PET-MAD-S 1.6 (machine-learned potential) gives Pt<sub>7</sub>Te (Fm-3m) a longitudinal acoustic velocity (polycrystalline average) of 3.540 km/s, a polycrystalline transverse sound velocity of 1.191 km/s and a Debye temperature derived from elastic moduli of 159.8 K. PET-OMAD-S (machine-learned potential) predicts that MgScPtAg (F-43m) has a longitudinal acoustic velocity (polycrystalline average) of 4.155 km/s, a polycrystalline transverse sound velocity of 2.012 km/s and a Debye temperature derived from elastic moduli of 261.0 K. PBEsol gives CuAuCo<sub>2</sub> (P4/mmm) a longitudinal acoustic velocity (polycrystalline average) of 4.808 km/s, a polycrystalline transverse sound velocity of 2.393 km/s and a Debye temperature derived from elastic moduli of 345.2 K. PBEsol predicts that Na<sub>4</sub>RbCs<sub>3</sub>Se<sub>2</sub>Te<sub>2</sub> (I4mm) has a longitudinal acoustic velocity (polycrystalline average) of 2.783 km/s, a polycrystalline transverse sound velocity of 1.529 km/s and a Debye temperature derived from elastic moduli of 154.9 K. PET-OMat-S (machine-learned potential) predicts that Pb<sub>3</sub>As<sub>4</sub> (P-43m) has a longitudinal acoustic velocity (polycrystalline average) of 2.627 km/s, a polycrystalline transverse sound velocity of 1.619 km/s and a Debye temperature derived from elastic moduli of 169.3 K. PBEsol predicts that Mg<sub>4</sub>Ca<sub>2</sub>Te<sub>5</sub>S (C2/m) has a longitudinal acoustic velocity (polycrystalline average) of 4.398 km/s, a polycrystalline transverse sound velocity of 2.528 km/s and a Debye temperature derived from elastic moduli of 282.0 K. PBEsol predicts that FePtCu2 (P4mm) has a longitudinal acoustic velocity (polycrystalline average) of 4.855 km/s, a polycrystalline transverse sound velocity of 2.505 km/s and a Debye temperature derived from elastic moduli of 360.8 K. HSE06 predicts that FeRhCoSi (F-43m) (remark: doubtful: the cell is unstable against strain in DFT) has a longitudinal acoustic velocity (polycrystalline average) of 6.470 km/s, a polycrystalline transverse sound velocity of 3.482 km/s and a Debye temperature derived from elastic moduli of 500.5 K. r²SCAN predicts that In<sub>3</sub>HfN<sub>4</sub> (Pm-3m) has a longitudinal acoustic velocity (polycrystalline average) of 5.477 km/s, a polycrystalline transverse sound velocity of 2.747 km/s and a Debye temperature derived from elastic moduli of 392.6 K. PBEsol gives Ti<sub>2</sub>GeSi<sub>2</sub> (Immm) a longitudinal acoustic velocity (polycrystalline average) of 7.191 km/s, a polycrystalline transverse sound velocity of 4.291 km/s and a Debye temperature derived from elastic moduli of 572.2 K. PBEsol gives RhIn<sub>2</sub>Cu<sub>3</sub>O<sub>6</sub> (C2/m) a longitudinal acoustic velocity (polycrystalline average) of 5.497 km/s, a polycrystalline transverse sound velocity of 2.427 km/s and a Debye temperature derived from elastic moduli of 347.2 K. GFN1-xTB (tight binding) predicts that In<sub>2</sub>Al<sub>2</sub>NP<sub>2</sub>As (Pm) has a longitudinal acoustic velocity (polycrystalline average) of 4.870 km/s, a polycrystalline transverse sound velocity of 2.409 km/s and a Debye temperature derived from elastic moduli of 291.1 K. PBEsol gives VTiP (Pmmn) a longitudinal acoustic velocity (polycrystalline average) of 7.500 km/s, a polycrystalline transverse sound velocity of 3.899 km/s and a Debye temperature derived from elastic moduli of 549.1 K. PBEsol predicts that In<sub>4</sub>TeS<sub>3</sub> (Pm) has a longitudinal acoustic velocity (polycrystalline average) of 3.208 km/s, a polycrystalline transverse sound velocity of 1.861 km/s and a Debye temperature derived from elastic moduli of 209.5 K. PBEsol gives Ni<sub>2</sub>CoPt<sub>6</sub>Cd<sub>3</sub> (C2/m) a longitudinal acoustic velocity (polycrystalline average) of 4.380 km/s, a polycrystalline transverse sound velocity of 2.170 km/s and a Debye temperature derived from elastic moduli of 295.3 K. PBEsol predicts that Mo5Pt (Cmmm) has a longitudinal acoustic velocity (polycrystalline average) of 5.612 km/s, a polycrystalline transverse sound velocity of 2.528 km/s and a Debye temperature derived from elastic moduli of 341.9 K. PBEsol gives GaInBa<sub>10</sub> (I4/mmm) a longitudinal acoustic velocity (polycrystalline average) of 2.180 km/s, a polycrystalline transverse sound velocity of 1.309 km/s and a Debye temperature derived from elastic moduli of 117.1 K. MACE-MPA-0 (machine-learned potential) predicts that WV<sub>4</sub>Zr (F-43m) has a longitudinal acoustic velocity (polycrystalline average) of 5.631 km/s, a polycrystalline transverse sound velocity of 2.648 km/s and a Debye temperature derived from elastic moduli of 357.5 K. PET-OMAD-S (machine-learned potential) gives face-centered cubic Pb a longitudinal acoustic velocity (polycrystalline average) of 2.083 km/s, a polycrystalline transverse sound velocity of 0.840 km/s and a Debye temperature derived from elastic moduli of 91.09 K. Measurements on it find a longitudinal speed of sound of 2.2 km/s (approximate), a transverse speed of sound of 0.7 km/s (isotropic) and a Debye temperature of 86 K (average value). HSE06 predicts that Pt<sub>3</sub>NiRu<sub>4</sub>P<sub>4</sub> (P-43m) has a longitudinal acoustic velocity (polycrystalline average) of 5.914 km/s, a polycrystalline transverse sound velocity of 3.064 km/s and a Debye temperature derived from elastic moduli of 425.5 K. SevenNet-l3i5+D3(BJ) (machine-learned potential) gives HfAg<sub>3</sub>LiSe<sub>4</sub> (P-43m) a longitudinal acoustic velocity (polycrystalline average) of 2.742 km/s, a polycrystalline transverse sound velocity of 1.292 km/s and a Debye temperature derived from elastic moduli of 148.0 K. r²SCAN predicts that Mg<sub>2</sub>Ca<sub>6</sub>C (Fm-3m) has a longitudinal acoustic velocity (polycrystalline average) of 4.983 km/s, a polycrystalline transverse sound velocity of 2.758 km/s and a Debye temperature derived from elastic moduli of 286.7 K. r²SCAN predicts that Al<sub>5</sub>P<sub>3</sub>As<sub>2</sub> (Imm2) has a longitudinal acoustic velocity (polycrystalline average) of 7.176 km/s, a polycrystalline transverse sound velocity of 4.106 km/s and a Debye temperature derived from elastic moduli of 489.2 K. PBEsol predicts that FeZrBa<sub>2</sub>O<sub>6</sub> (Fm-3m) (remark: doubtful) has a longitudinal acoustic velocity (polycrystalline average) of 6.838 km/s, a polycrystalline transverse sound velocity of 3.950 km/s and a Debye temperature derived from elastic moduli of 559.5 K.